Simulation summary

| compound | space group | system | theory | remark | result |
|---|---|---|---|---|---|
| ScH2I | Cmc21 | - | r2SCAN+rVV10 | - | volume 19 Å³ per atom |
| RbNa(BH4)2 | R-3m | - | r2SCAN+rVV10 | - | calculated band gap 6.0 eV |
| BeIBr | P3m1 | - | rev-vdW-DF2 | - | density 4.37 g/cm³ |
| Zr2GeO6 | C2 | - | r2SCAN | - | formation energy -3.0 eV per atom |
| LiSr2CuH6 | Fm-3m | - | HSE06 | - | calculated band gap 1.3 eV |
| cristobalite-type BAsO4 | - | - | PBEsol | - | formation energy -1.8 eV per atom |
| Zr3NbN4 | Pm-3m | - | r2SCAN | - | net magnetic moment 0.0 μB per atom |
| Cu2CdO2 | I41/amd | - | HSE06 | - | volume 13 Å³ per atom |
| Pd4CuInGe | P4/mmm | - | r2SCAN | - | calculated band gap 0.0 eV |
| LiPdSb | F-43m | - | r2SCAN | - | share of sunlight that a flat surface absorbs 19 %; plasmonic quality −ε1/ε2 at 633 nm 5.42; reflectance at 633 nm 91 %; transmittance of daylight through a film 10 nm thick 69 %; contrast of the reflectance between polarisations at 633 nm 0 points; ratio of the second-greatest to the greatest of the three principal plasma energies 1 |
| Zr2NbTc3 | P-3m1 | - | r2SCAN+rVV10 | - | formation energy -0.4 eV per atom |
| Zn4AlPS4 | Imm2 | - | r2SCAN | - | mean electron effective mass 0.22 electron masses |
| Sr3La2Br12 | P-3 | temperature: 300 | Boltzmann equation in PET-MAD, on a structure that the potential relaxed and DFT didn't | - | share of the lattice thermal conductivity that is tunnelling between modes at 300 K by the Boltzmann equation in a learned potential 32 %; share of the heat-carrying phonons' scattering that is by four-phonon collisions at 300 K by the Boltzmann equation in a learned potential 6 %; free path beyond which half of the heat is carried at 300 K by the Boltzmann equation in a learned potential 10.4 nm |
| TbSiBO5 | P3_1 | - | r2SCAN | without LO-TO splitting | highest zone-center phonon frequency 1166 cm⁻¹ |
| KGa3 | I-4m2 | gap: HSE06, wavelength: 1550, thickness: 500 | r2SCAN with independent particles and HSE06's gap | - | spread of the onset of absorption between polarisations 0.13 eV; electronic permittivity by independent particles 24.87 |
| RaAuH2 | I4/mcm | - | r2SCAN | - | density 9.27 g/cm³; energy above competing phases 63 meV/atom; cohesive energy 2.81 eV/atom; states at Fermi level 0.30 per eV per atom |